β-gallium oxide in C2/m, point defect C_{i}, charge state +4, free-carrier scattering neglected, defect concentration 1 × 10²⁰ cm⁻³, T = 300 K, RTA; PBEsol (partly with r2SCAN force constants) + T-matrix and Boltzmann transport (remark: the same calculation in r2SCAN missed its lab check on dopants that give free carriers; the defect's scattering is probably a little low; rough, as a distortion around the defect is nearly unstable); phonon frequency at 50% cumulative lattice thermal conductivity: 2.1 THz; phonon mean free path at 50% cumulative thermal conductivity: 27 nm
the reaction HCOOH* → CHOH* + O* on Ru(0001) precovered with 1.9 (MeCp) per nm², 1.59 nm² cell; harmonic transition-state theory on RPBE//rev-vdW-DF2; log10 of the forward rate constant in s⁻¹ at 200 °C: 2.2; log10 of the forward rate constant in s⁻¹ at 300 °C: 3.9; log10 of the forward rate constant in s⁻¹ at 400 °C: 5.2
zinc-blende InP in F-43m, P on In's site, net spin 1 μB at charge +1 and 0 μB at charge 0, in a metastable form at charge 0; r2SCAN meta-GGA; total mass-weighted distortion ΔQ (+1/0): 2.32 amu^½ Å; largest atom displacement on changing charge state, +1/0: 0.14 angstrom
HfZrO4 in Pc, Al on Zr's site next to La on Hf's site, polar orthorhombic phase, Hf and Zr in alternate (001) planes, charge -2, atom: Hf with 7 O at 1.99 to 2.31 Å, 3.8 Å from the defect; HSE06 ΔSCF on r2SCAN geometries (remark: such values missed their lab check, which had only other elements; the frozen core may make Hf's shifts 10 to 20% too large); Hf 4f BE shift vs. pristine crystal: -0.57 eV
alpha-alumina, Ga_{Al}-Zn_{Al} associate, charge +1, spin 1, about C1 symmetry, nucleus: O with 3 Al at 1.88 to 1.98 Å and 1 Zn at 2.04 Å, 2.63 Å from the atom with the most spin; HSE06 hybrid DFT (remark: HSE06, which gave the structure, may spread the hole too far); isotropic ¹⁷O HFCC: -13.6 MHz; axial component of the ¹⁷O hyperfine tensor, (A∥ − A_iso)/2: -18.6 MHz; ¹⁷O quadrupolar coupling constant CQ: -4.28 MHz; electric field gradient asymmetry parameter: 0.75; net unpaired spin inside the atomic Voronoi polyhedron: 0.220 electrons; integrated s spin density inside the atomic PAW sphere: 0.005 electrons
gas-phase silylation reaction SnCl4 + Si2Cl6 → Sn(SiCl3)Cl3 + SiCl4; PW6B95-D3(BJ)//ωB97X-D3(BJ) (remark: not checked against measurements); enthalpy of the singlet transition state relative to the separated reactants at 298 K: 230.9 kJ mol⁻¹
pristine Co(0001), ordered monolayer of the phosphonic acid C18H39O3P (R-PO(OH)2 → RPO3* + H2, R = octadecyl), coverage 3.17 molecules nm⁻², 1 per surface cell; BEEF-vdW on rev-vdW-DF2 geometries (remark: not checked against measurements); per-molecule reaction energy ΔEr (from the uncoated surface and gaseous reactant, ΔEr < 0 favorable): -1.65 eV; bare-surface work function Φ0: 5.14 eV
surface reaction NH_ad → H_ad + N_ad on Rh(211) in the presence of 9.4 coadsorbed NH per nm², surface cell area 1.07 nm²; harmonic transition-state theory on RPBE//rev-vdW-DF2; log10 of the forward rate constant in s⁻¹ at 200 °C: 3.5; log10 of the forward rate constant in s⁻¹ at 300 °C: 5.1; log10 of the forward rate constant in s⁻¹ at 400 °C: 6.3
clean bixbyite-type In2O3(111) surface, band of the skeletal bend at Mo bonded to Cl and three O (mixed with the skeletal bend at In bonded to six O; one mode per cell) at the reacting site after the step MoO2Cl2 → MoO2Cl* + Cl*, cell area 1.8 nm²; r2SCAN+rVV10 (remark: not checked against measurements; other bonds also changed, which the equation doesn't show; noisy force constants; the product may have lower forms); IR intensity per cell with the field normal to the surface: 0.0 km/mol
aqueous [Sn(C3H2O4)2]²⁻ ion, seesaw, singlet, ligand bound by 4 carboxyl O; ligand, in any protonation state: malonate; B3LYP-D4/C-PCM with 12 explicit outer waters; mean length of the Sn–O bonds to the ligand's carboxyl donors: 2.279 angstrom; number of hydrogen bonds donated to outer-sphere water molecules: 0.00; count of accepted hydrogen bonds from outer-sphere water: 8
single Sb adatom at a close-packed step of Ag(100); transition-state theory on r2SCAN+rVV10 (remark: this method missed its lab check on barriers); single-path hop rate of a step-attached adatom along the step foot at 25 °C: 1.1e+06 s⁻¹; single-path hop rate of a step-attached adatom along the step foot at 100 °C: 2e+07 s⁻¹; single-path hop rate of a step-attached adatom along the step foot at 250 °C: 5.8e+08 s⁻¹; single-path hop rate of a step-attached adatom along the step foot at 400 °C: 3.7e+09 s⁻¹
bare hexagonal La2O3(0001), surface O atom (bonded to H and 3 La; 0.4 Å above the adsorbate-free surface's top heavy atom) beside reacted acetylacetone (enol) (split into C5H7O2 (on La) and H (on O)), coverage 0.83 per nm²; PBEsol ΔSCF on r2SCAN+rVV10 geometries (remark: its lab check passed, but had no case like this; other products may be lower; a little less sure, as it converged slowly); O 1s core-level binding energy (CLBE, from the surface's pre-adsorption vacuum level, aligned to one measured peak): 535.84 eV
c-silicon, point defect Cl_{i}, charge 0, spin 1/2, about C2 symmetry, nucleus: Si with 4 Si at 2.33 to 2.36 Å, 5.51 Å from the atom with the most spin, mean of 4 alike; DD-PBE0 on HSE06 geometries (remark: the cell is far too small for this state; sensitive to the k-mesh; the isotropic part lacks core polarization); ²⁹Si isotropic hyperfine coupling constant: -13.7 MHz; silicon-29 dipolar hyperfine coupling constant (A∥ − A_iso)/2: -0.44 MHz
H-decorated V_O near the interface between the (100) face of orthorhombic Hf0.5Zr0.5O2 and amorphous SiO2, distance from interface 1 into the amorphous SiO2: 5.7 Å; HISS (remark: one site in one model; includes a wider rearrangement of the stack; the passivant doesn't stay bonded at the defect; not checked against measurements); binding energy (positive if bound) relative to a free H atom (Fermi level at the VBM of orthorhombic Hf0.5Zr0.5O2): 4.73 eV
a single Cr adatom on Ir(100); r2SCAN+rVV10 (remark: this method missed its lab check on metal adatoms; functionals disagree on its spin); atomic adsorption energy with respect to the isolated atom (negative means binding): -4.311 eV
α-gallium nitride, Fe_{Ga}-Zn_{Ga} associate, charge -1, spin 5/2, about Cs symmetry, nucleus: Ga with 4 N at 1.91 to 1.96 Å, 3.16 Å from the atom with the most spin, mean of 2 alike; HSE06 hybrid DFT (remark: the isotropic part lacks core polarization); isotropic hyperfine parameter a(⁶⁹Ga): 8.67 MHz; b(⁶⁹Ga) (axial hf term, A∥ = a + 2b): 1.32 MHz
H_i defect in amorphous In-Y oxide, cation ratio In:Y = 5:1, hydroxyl form, q = -1, O bound to In/Y at 2.14/2.24 Å, next-closest O to H 2.09 Å away; r2SCAN meta-GGA (remark: a learned potential made the glass; this method's wavenumbers just missed their lab check); harmonic O–H bond-stretching wavenumber: 3653 cm-1; bond length d(O-H): 0.969 angstrom; q_Bader(H): 0.57 e
one-layer GaInSe2Te sheet isostructural with α-In2Se3, atomic layers Se-Ga-Te-In-Se counted from the bottom, the polar form is the one with its fourfold metal below, in a form with one fourfold metal, as in the polar form, but sheared, on the polar form's lattice; DFT-LDA (remark: not checked against measurements; rough, as the gap is nearly or fully closed; the gap closes away from the polar form, so it's sensitive to the k-mesh); total-energy difference E − E(polar): -1.16 meV per 5-atom cell
quartz (silica) in P3221, Ga_{Si}-S_{O} associate, charge +2, spin 1/2, about C1 symmetry, nucleus: O with 2 Si at 1.62 Å, 2.86 Å from the atom with the most spin; HSE06 hybrid DFT; isotropic ¹⁷O HFCC: -13.9 MHz; axial component of the ¹⁷O hyperfine tensor, (A∥ − A_iso)/2: -4.30 MHz; ¹⁷O quadrupolar coupling constant CQ: -5.38 MHz; electric field gradient asymmetry parameter: 0.24; net unpaired spin inside the atomic Voronoi polyhedron: 0.029 electrons; integrated s spin density inside the atomic PAW sphere: 0.002 electrons
zinc blende Zn0.67Mg0.33O doped with Si on 2.08% of cation sites, charge-compensated by cation vacancies on 2.08% of cation sites, fully relaxed, single Zn30Mg16SiO48 SQS; HSE06 on r2SCAN+rVV10 geometries (remark: not checked against measurements); energy difference from the wurtzite phase, E − E_wurtzite: 31.9 meV per formula unit
the reaction Ni(CH3CH(CH3)NCHCHNC(CH3)CH3)* → Ni* + CH3CH(CH3)NCHCHNC(CH3)CH3* on Ni(111); optB88-vdW//rev-vdW-DF2 (remark: this method puts whole depositions too far uphill); ΔE of reaction with adsorbates at infinite separation: 0.26 eV
elementary step Co(CO)3(NO)* → Co(CO)2(NO)* + CO* on CoAl(110) (Al/Co termination) precovered with 4.4 CO per nm², surface cell area 0.91 nm²; harmonic transition-state theory on RPBE//rev-vdW-DF2 (remark: no saddle was found on the path; may be too fast, as any rise to the separated fragments isn't counted); log10(reaction probability per collision from the gas) at 300 °C, site blocking by the layer ignored: -2.3
cubic diamond (carbon), point defect Hf_{C}, charge -1, spin 1/2, about D2d symmetry, nucleus: C with 4 C at 1.54 to 1.57 Å, 2.96 Å from the atom with the most spin, mean of 8 alike; PBEsol on HSE06 geometries; ¹³C Fermi contact term a: 12.6 MHz; ¹³C anisotropic hyperfine parameter b (A∥ = a + 2b): 0.28 MHz; net unpaired spin inside the atomic Voronoi polyhedron: 0.010 electrons
initially clean ZrN(100) after adsorption of 1.2 S atoms per nm², reaction 1/2 S2(g) → S(surface), 0.84 nm² surface cell; r2SCAN+rVV10 (remark: not checked against measurements); mean reaction energy between zero coverage and this coverage: -2.66 eV
cubic aluminum arsenide, V_{As}-H_{i} associate, charge -1, Cs symmetry, local vibrational mode: the 2nd highest of 5, a bend or wag of H across its bonds to Al and Al; r2SCAN meta-GGA; harm. freq.: 537 cm-1; harmonic mode frequency ω (64-site supercell, Brillouin zone sampled at one point): 521 cm-1
C on O's site in a stack of amorphous ZrO2 between TiN(001) electrodes with 5.2 more O per nm², 1.0 Å from the electrode's outer plane at interface 1, at a site bonded to 1 Ti + 2 Zr, 8.6×10¹³ per cm²; HSE06 hybrid DFT (remark: one site in one model; the defect moves or rebonds away from this site; includes another atom's leaving its site; includes a wider rearrangement of the stack; not checked against measurements); defect formation energy at the Fermi energy of the electrode relative to graphite and O2 molecules: 6.12 eV
initially bare W(110), then modified (added H: 28.3 per nm²), recoil ejection of WH from the surface, kick along the outward normal to the group WH as a whole, which has 10 W-W and 4 W-H bonds to the surface and whose W lies 1.73 Å below the highest atom, 0.85 nm² cell at 0 K, one trajectory after a recoil of 11.28 eV, the departing fragment being the kicked atoms with any ligands that hung on them, less any that have broken away; r2SCAN molecular dynamics; restoring force acting on the outgoing fragment, t = 178.2 fs: 2.03 eV/Å; restoring force acting on the outgoing fragment, t = 249.14 fs: 1.08 eV/Å; restoring force acting on the outgoing fragment, t = 332.56 fs: 0.95 eV/Å; restoring force acting on the outgoing fragment, t = 420.19 fs: -0.72 eV/Å
rutile GeO2 in P42/mnm, vanadium (V, which isn't a vacancy) on Ge's site, charge -1, spin 1, about D2h symmetry, nucleus: O with 3 Ge at 1.87 to 1.92 Å, 3.94 Å from the atom with the most spin, mean of 8 alike; HSE06 hybrid DFT; isotropic ¹⁷O HFCC: -0.49 MHz; axial component of the ¹⁷O hyperfine tensor, (A∥ − A_iso)/2: -0.18 MHz; ¹⁷O quadrupolar coupling constant CQ: 7.97 MHz; electric field gradient asymmetry parameter: 0.05; net unpaired spin inside the atomic Voronoi polyhedron: 0.001 electrons
ZrSi2 in Cmcm, Y on Zr's site; r2SCAN meta-GGA; net Bader charge of yttrium: 1.47 e; μ(Y): 0 Bohr magnetons; V_rel: 7.6 Å³; shortest yttrium-silicon distance: 2.77 angstrom
polar orthorhombic (Pca21) ZrO2 with Ba on 6.25% of the cation sites and Ta on 12.5% of the cation sites, stress-free, one quasi-random Zr26Ta4Ba2O64 cell; HSE06 hybrid DFT; mean strain-clamped static permittivity, electronic plus ionic: 28.9; clamped static relative permittivity along a (long axis): 24.2; εb at fixed strain (static): 32.1; static dielectric constant along the polar c axis at fixed strain: 30.5
BN in F-43m, S on N's site next to a vacancy of N, charge +1, spin 1/2, about Cs symmetry; DD-PBE0 on HSE06 geometries (remark: a lower, rearranged state exists); net spin magnetization summed over all B sites: 0.82 electrons; net spin magnetization summed over all N sites: 0.17 electrons; net spin magnetization summed over all S sites: 0.02 electrons
the reaction Co(iPr-dad)2* → Co(CH3CH(CH3)NCHCNCH(CH3)CH3)(iPr-dad)* + H* on Si-terminated CoSi2(111) precovered with 16.1 Si per nm², 1.49 nm² cell, iPr-dad: 1,4-diisopropyl-1,4-diazabutadiene; rev-vdW-DF2 (remark: this method missed its lab check on clean surfaces' barriers; the barrier may be too high, as the path starts above the reactants' lowest state); transition-state energy relative to the adsorbed reactant: 1.02 eV; energy of the activated complex relative to the reactant in the gas phase: -0.58 eV